1. Ta2WReB6 in Amm2: GGA-PBE shear modulus 178 GPa, Young's modulus 449 GPa